First-principles data

compound, space group, theory, modulus of rigidity [GPa], modulus of elasticity [GPa], Poisson's ratio, calculated density [g cm⁻³], hydrostatic bulk modulus [GPa], elastic anisotropy index Aᵁ
rhombohedral CaNi(CO3)2, "R-3, No. 148", r2SCAN+U, 47.4, 124, 0.31, 3.45, 104, 1.6